Compound & System & Method & Remark & Quadrupole coupling C_Q of ¹⁷O [MHz] \\
\hline
amorphous In-Ga oxide (In:Ga = 1:2) & O atom (bonded to 1 In and 2 Ga at 1.91 to 2.10 Å), defect-free, quenched sample 3 & LAK on r²SCAN geometries & such values missed their lab check; a learned potential made the glass & 3.14 \\